an N dangling bond (backed by three Ga) near the interface of HfO2 on GaN(0001), 1.3 Å into the GaN from interface 2, the N face, (000-1), of GaN against HfO2 by r2SCAN (remark: one site in one model; the same calculation in HSE06 failed its lab check on Si and SiC) → transition level above valence band of GaN (0/-1) 0.62 eV
an Al vacancy near the interface of pseudomorphic Al0.25Ga0.75N on GaN(0001), 4.2 Å into the Al0.25Ga0.75N from interface 1, the Ga face, (0001), of GaN against Al0.25Ga0.75N, at a site bonded to 4 N by HSE06 (remark: one site in one model; this method missed its lab check) → transition level above valence band of GaN (0/-1) 1.44 eV, transition level below conduction band of GaN (0/-1) 1.77 eV, transition level above valence band of Al0.25Ga0.75N (0/-1) 1.62 eV, transition level below conduction band of Al0.25Ga0.75N (0/-1) 2.10 eV, transition level above valence band of GaN (-1/-2) 1.82 eV, transition level below conduction band of GaN (-1/-2) 1.39 eV
Al2SiO5/GaN(0001) interface with a nearby nitrogen vacancy, at a depth of 0.8 Å in GaN, measured from interface 2 between its N face (000-1) and Al2SiO5 by TASK (remark: one site in one model; one charge is only metastable; the same calculation in HSE06 missed its lab check) → transition level above valence band of GaN (-1/-2) 3.87 eV, transition level above valence band of GaN (-2/-3) 4.11 eV
interstitial O near SiO2 on polar GaN faces, defect 0.1 Å deep in GaN from interface 1, gallium face (0001) in contact with SiO2, attached to 2 Si when its charge is 0 and 2 Ga when it is -2 by r2SCAN (remark: one site in one model; the defect moves or rebonds away from this site; the same calculation in HSE06 missed its lab check) → transition level above valence band of GaN (0/-1) 1.28 eV
N vacancy with 2 H atoms added near the interface between Al2O3 and GaN(0001), at a depth of 6.2 Å in GaN, measured from interface 2 between its N face (000-1) and Al2O3 by HSE06 (remark: one site in one model; a metastable level; this method missed its lab check) → transition level above valence band of GaN (+2/+1) 0.00 eV, transition level above valence band of GaN (0/-1) 3.04 eV
F-decorated N dangling bond with two Si neighbours near the interface of Si3N4 on the polar surfaces of GaN, 5.4 Å deep in a-Si3N4 on Ga-face GaN (0001), interface 1 by HISS (remark: one site in one model; a lower structure may be missing; the passivant doesn't stay bonded at the defect; the defect moves or rebonds away from this site; the same calculation in HSE06 missed its lab check) → transition level above valence band of GaN (-1/-2) 3.17 eV
an Al vacancy near the interface of pseudomorphic Al0.5Ga0.5N on GaN(0001), 1.0 Å into the Al0.5Ga0.5N from interface 2, the N face, (000-1), of GaN against Al0.5Ga0.5N, at a site bonded to 4 N by TASK (remark: one site in one model; one charge is only metastable; the defect moves or rebonds away from this site; a broken-symmetry spin state; the same calculation in HSE06 missed its lab check) → transition level above valence band of GaN (+2/+1) -0.31 eV